First-principles data

| crystal | case | method | remark | mean segregation energy per solute atom from the most favorable site in bulk Ru, negative if bound [eV] |
|---|---|---|---|---|
| hcp-Ru asymmetric 77° (9 -5 -4 -3)/(-3 8 -5 -7) grain boundary with O impurities | lowest arrangement found, 4.35 solute atoms per nm² | r2SCAN | not checked against measurements | -2.42 |